formula & symmetry & case & theory & remark & result \\
\hline
monoclinic HfO2 & P21/c & Ca on Hf's site next to Nb on Hf's site, charge 0, spin 1/2, about C1 symmetry, nucleus: O with 3 Hf at 2.04 to 2.19 Å, 2.79 Å from the atom with the most spin & hybrid DFT (HSE06) & this charge is never the stable one & isotropic hyperfine parameter a for ¹⁷O -7.79 MHz; A_dip(¹⁷O) (A∥ = A_iso + 2A_dip) -6.84 MHz; local spin population from Voronoi analysis 0.038 electrons; integrated s spin density inside the atomic PAW sphere 0.001 electrons; atomic p spin population ρ_p (PAW sphere) 0.035 electrons \\
gaseous LaCl2(OtBu) & - & name: (tert-butoxo)dichlorolanthanum & binary-encounter-Bethe (BEB) theory on Hartree-Fock orbitals with an ωB97M-V threshold & not checked against measurements & rate coefficient for ionization by electron impact (Maxwell–Boltzmann distribution, k_BT_e = 2 eV) 4.1e-16 m³/s; rate coefficient for ionization by electron impact (Maxwell–Boltzmann distribution, k_BT_e = 3 eV) 3.9e-15 m³/s; rate coefficient for ionization by electron impact (Maxwell–Boltzmann distribution, k_BT_e = 5 eV) 2.8e-14 m³/s; rate coefficient for ionization by electron impact (Maxwell–Boltzmann distribution, k_BT_e = 10 eV) 1.5e-13 m³/s \\
fully strained Si0.5Ge0.5 on Si(001) & - & Si atom (bonded to 1 Si at 2.36 Å and 2 Ge at 2.39 to 2.56 Å; 2.0 Å from the defect's centre; 3.5 Å into the Si0.5Ge0.5 from the interface) at a Ge vacancy (charge 0; 2.1 Å into the Si0.5Ge0.5 from the interface) in a stack & r²SCAN ΔSCF on HSE06 geometries & atoms' shifts narrowly missed their lab check; one small model of the interface; the frozen core made Si's shifts 12% too large in test molecules & Si 2p chemical shift relative to the same atom in the absence of the defect -0.02 eV \\
bixbyite In2O3 & No. 206 & complex formed by interstitial oxygen and interstitial oxygen (O_{i}–O_{i}), charge -2, C1 symmetry, local vibrational mode: the 3rd highest of 5 & PBEsol at r²SCAN's lattice & its lab check passed, but had no case like this & harmonic vibrational frequency (80-site supercell, single k-point) 687 cm⁻¹ \\
α-cristobalite SiO2(101) with 4.9 single silanols per nm² & - & band of the Si-O stretch of OH bonded to Si (mixed with the bend of OH bonded to Si; motion of the slab's own bonds; 5 modes per cell) at the reacting site before the step O-H* + Ru(EtCp)(dmpd) → O-Ru(EtCp)* + Hdmpd (dmpd = 2,4-dimethylpentadienyl), 1.6 nm² cell & DFT-PBEsol & - & average bond length for the stretching mode 1.641 Å \\
diamond(100)(2×1) with a single H on every dimer atom & - & etch step (*C)2(*CH)CH + HCl(g) → (*C)2(*CH)CCl + H2(g) (HCl replacing H), supercell cross-section 1.01 nm² & HSE06-D3(BJ)//r²SCAN+rVV10 with a ωB97M-V cluster correction & r2SCAN+rVV10 missed its lab check on barriers & E(TS) − E(adsorbed reactants) 3.60 eV; transition state energy E_TS referenced to the free reactants 3.46 eV; activation energy of the reverse reaction starting from the adsorbed products 2.89 eV; overall energy barrier (largest increase from any state to a subsequent one, including desorption) 3.60 eV \\
monoclinic Ga2O3 & - & complex formed by substitutional lithium on the gallium site and substitutional silicon on the gallium site (LiGa–SiGa), ground-state configuration in each charge state & hybrid DFT (HSE06) & its two charges lie on unlike sites or axes; not checked against measurements & E(0/-) - E_VBM 1.34 eV; shift per unit pressure of the (0/-1) defect level measured from the valence band edge, E_T − E_V 8 meV/GPa; rate of change with pressure of E_C − E_T for the (0/-1) level 38 meV/GPa \\
gaseous Cu(nacnac)(N2) & - & name: (N,N'-dimethyl-2,4-pentanediiminato)(dinitrogen)copper & G0W0@ωB97X-D3(BJ)//ωB97X-D3(BJ) & not checked against measurements & E_B of occupied level 25 (numbered from the HOMO, degenerate levels grouped) 20.8 eV; E_B of occupied level 26 (numbered from the HOMO, degenerate levels grouped) 21.8 eV; E_B of occupied level 27 (numbered from the HOMO, degenerate levels grouped) 22.3 eV; E_B of occupied level 28 (numbered from the HOMO, degenerate levels grouped) 23.3 eV; E_B of occupied level 29 (numbered from the HOMO, degenerate levels grouped) 23.9 eV; E_B of occupied level 30 (numbered from the HOMO, degenerate levels grouped) 27.5 eV \\